Computed values

Pca2₁ ZrO2 with Sr on 6.25% and Mo on 6.25% of the cation sites (zero stress, single Zr28Sr2Mo2O64 SQS, single domain, axis 1 ∥ long axis, axis 3 ∥ P (fluorite reference)) was studied in r2SCAN+rVV10 (remark: not checked against measurements), where its stiffness coefficient C11 equals 274 GPa, its stiffness coefficient C22 equals 336 GPa, its stiffness coefficient C33 equals 331 GPa, its stiffness coefficient C23 equals 106 GPa, its stiffness coefficient C13 equals 77 GPa and its stiffness coefficient C12 equals 100 GPa. Within ωB97X-D3(BJ), the gas-phase conversion of TiI4 to Ti(SiCl3)I3 via silylation by Si2Cl6 with release of SiCl3I is found to have an entropy of activation at 298 K with respect to the free reactants (singlet channel, 1 bar standard state) of -195.1 J/(mol K) and a ΔE_ZPE (singlet TS minus separated reactants) of 0.8 kJ mol⁻¹. A silicon vacancy adjacent to a chlorine substitutional on carbon in 4H-CSi (4H polytype, charge +2, spin 3/2, on the hexagonal site of Si and the quasi-cubic site of C, about Cs symmetry, nucleus: Si with 4 C at 1.84 to 1.90 Å, 1.84 Å from the atom with the most spin) was studied in DD-PBE0 on HSE06 geometries (remark: a state with opposed spins is lower; the ground state is unsure; the isotropic part lacks core polarization), where its isotropic part of the ²⁹Si hyperfine tensor equals 10.8 MHz and its anisotropic HF interaction constant b for ²⁹Si (defined by A∥ = a + 2b) equals 0.25 MHz. A Ga atom (bonded to 4 O at 1.81 to 1.89 Å) (the lower in coupling of 2 such) in amorphous InGaO_x (In/Ga = 1/5) (quenched sample no. 2, free of defects) was studied in DFT-r2SCAN (remark: such values missed their lab check; a learned potential made the glass), where its ⁷¹Ga NMR quadrupolar coupling parameter C_Q equals -14.8 MHz and its quadrupole asymmetry parameter η equals 0.72. Within r2SCAN-D4//ωB97X-D3(BJ), the gas-phase dissociative electron attachment e⁻ + IrCp(CO)(PF3) → Ir(CO)(PF3) + Cp⁻ (remark: not checked against measurements) is found to have a thermochemical threshold Eth(0 K) of 2.58 eV. A metal with a share of the trapped electrons at interstitial H (charge -1; with two electrons trapped on metals) in amorphous GaZnO_x (Ga/Zn = 5/1) was studied in r2SCAN ΔSCF (remark: not checked against measurements; a learned potential made the glass; without the cell's charged background, about 0.2 eV higher per unit of positive charge; some sites may ionize in a larger cell; some sites include a lasting rearrangement of the glass; most sites are probably less stable than at charge +1), where its ΔEB(Ga 2p) relative to the Ga average in the defect-free film (mean of 12 sites where the atom is Ga) equals -0.57 eV, its lowest shift in Ga 2p core-electron binding energy (ΔCEBE) among 12 gallium sites, measured from the gallium mean in the defect-free film equals -1.01 eV and its Ga 2p core-level binding energy shift relative to the Ga average in the defect-free film (maximum over 12 sites where the atom is Ga) equals 0.06 eV. a rutile (100) TiO2/SnO2 SL (2 and 1 cation planes in turn, stress-free, space group Pnn2) was studied in r2SCAN+rVV10 (remark: not checked against measurements; the rutile cell can't hold a distortion that may lower it), where its average Ti bond length equals 1.960 angstrom, its minimum bond length around Ti equals 1.904 angstrom, its effective CN of Ti atoms equals 5.9, its largest Ti displacement magnitude u_max from ideal positions equals 0.09 angstrom, its average Sn bond length equals 2.044 angstrom and its minimum bond length around Sn equals 2.030 angstrom. The reaction Si-H* + SiH4 → Si-SiH3* + H2 (ligand exchange on a hydrogen-ended surface) on H-terminated Si(100)-(2×1) with one H per dimer atom (1.18 nm² surface cell) was studied in transition-state theory on HSE06-D3(BJ)//r2SCAN+rVV10 with a ωB97M-V cluster correction (remark: not checked against measurements), where its log10 of the first-order rate constant in s⁻¹ for barrier crossing from the adsorbed state at 300 °C equals -12.6 and its log10 of the first-order rate constant in s⁻¹ for barrier crossing from the adsorbed state at 400 °C equals -9.0. Ge on Hf's site in HfZrO4 in Pc (an ordered alloy, in its lowest form at each charge) was studied in DD-r2SCAN (remark: not checked against measurements), where its lowest principal value of the defect elastic dipole, q = -2, Fermi energy at the valence-band maximum (expansion positive) equals 10.0 eV, its P2 (principal elastic dipole components ordered P1 ≤ P2 ≤ P3, positive = expansive), q = -2, EF = E_VBM equals 13.2 eV and its largest principal value of the elastic dipole tensor in charge state -2 with the Fermi level at the VBM (positive for lattice expansion) equals 19.2 eV. a stack of HfO2/SiO2 on Si(001) (interface 1, the upper (001) face of Si against SiO2) was studied in DFT-r2SCAN (remark: one small model of the interface; the same calculation in HSE06 missed its lab check), where its valence band edge of Si relative to that of amorphous SiO2 equals 3.36 eV and its conduction band step going from Si up to amorphous SiO2 equals 2.24 eV. Within ωB97M-V without VV10//ωB97X-D3(BJ), gaseous CClBrI (name: bromochloroiodomethyl radical) (remark: not checked against measurements) is found to have an isotropic static electronic polarizability of 12.5 Å3. Within transition-state theory on PBE0-D3(BJ), the gas-phase reaction SiH3Cl + HF → SiH2FCl + H2 (remark: not checked against measurements; the barrier from the reactants' complex may be much higher) is found to have a log10(k′/s⁻¹), with k′ the pseudo-first-order rate constant at 100 Pa co-reactant and 200 °C of -8.6, a log10(k′/s⁻¹), with k′ the pseudo-first-order rate constant at 100 Pa co-reactant and 300 °C of -6.5 and a log10(k′/s⁻¹), with k′ the pseudo-first-order rate constant at 100 Pa co-reactant and 400 °C of -5.0. A Cl atom (in Cl3Ta; bonded to Ta, and to Si of the surface) of reacted TaCl5 (split into Cl3Ta (on Co and Si), Cl (on Si) and Cl (on Co and Si)) on clean Si-Co-Si trilayer-terminated CoSi2(111) (surface concentration Γ = 0.91 nm⁻²) was studied in RPBE ΔSCF on r2SCAN+rVV10 geometries (remark: not checked against measurements; other products may be lower), where its Cl 2p3/2 CLS w.r.t. site-averaged Ta-bound Cl in TaCl5(g) (adsorbate-free surface WF added) equals -2.15 eV. an O vacancy in amorphous In-Ga-Zn oxide (In:Ga:Zn = 2:1:1) was studied in DFT-r2SCAN (remark: a learned potential made the glass; not checked against measurements), where its standard deviation over samples of the barrier to long-range migration out of the deepest site, charge state +2 equals 0.20 eV. Within r2SCAN+rVV10, the ligand transfer F* + BCl3 → Cl* + BFCl2, which hands Cl to a top Hf atom (originally bonded to 5 F and 3 O) on fluorine-terminated m-HfO2(-111) with a F surface density of 18.3 nm⁻² (surface unit cell of 1.31 nm²) (remark: the starting site has a lower form; the surface is metastable, as it has a lower form) is found to have a r(Cl-Hf) at the TS, bond formed of 2.45 angstrom, a r(B-F) at the TS, bond formed of 1.43 angstrom, a B-Cl separation at the saddle point (bond broken in the reaction) of 2.36 angstrom, a F-Hf interatomic distance at the saddle point, shorter of two bonds the reaction breaks of 2.19 angstrom, a r‡(F-Hf), longer of two cleaved bonds of 3.53 angstrom and a lower bound for the TS imaginary mode (magnitude) of 123 cm^-1. Within optB88-vdW//rev-vdW-DF2, *Ta(CH3)2Cl → *Ta(CH3)Cl + *CH3 on the Al-terminated (110) facet of Al3Ta (remark: the same calculation in rev-vdW-DF2 missed its lab check; the saddle is mainly another motion than the bond's breaking) is found to have an energy barrier for the surface reaction from the adsorbed initial state of 0.52 eV.